First-principles data

r2SCAN predicts that V3Fe4Sn [I4/mmm] has a V/N of 13.5 Å³ per atom.

r2SCAN gives GdMg2Tl5 [P4/mmm] a V/N of 26.6 Å³ per atom.